Computed values

## Hf2SmN3 (space group #164)
r2SCAN results
ρ_calc: 11.85 g/cm^3
E_compound − E_competing phases: 7 meV per atom
electronic density of states at the Fermi level N(EF): 0.27 per eV per atom

## 1T-tantalum ditelluride (space group #164)
r²SCAN+D4 results
ρ_calc: 8.70 g/cm^3
electronic density of states at the Fermi level N(EF): 0.60 per eV per atom
lab value: TaTe2 (monoclinic, C2/m): density = 9.4 g/cm³ (298 K)

## SnHgLi2Te4 (space group #121)
r²SCAN+rVV10 results
ρ_calc: 5.43 g/cm^3
E_compound − E_competing phases: 7 meV per atom
cohesive energy (E_coh): 2.73 eV atom⁻¹

## Hf3Te2 (space group #139), treated as non-magnetic
r²SCAN+rVV10 results
ρ_calc: 10.60 g/cm^3
cohesive energy (E_coh): 5.72 eV atom⁻¹
electronic density of states at the Fermi level N(EF): 0.378 per eV per atom